* TaTiW (Imma, No. 74): r²SCAN volume 17.0 Å³ per atom
* ordered InAs0.8Sb0.2 (R3m, No. 160), at 2 GPa: r²SCAN+D4+SOC volume 28.5 Å³ per atom
* Ga3N2As (I-4m2, No. 119): HSE06 volume 14.6 Å³ per atom
* LiCaN (P4_2/mmc, No. 131): GGA-PBEsol volume 15.0 Å³ per atom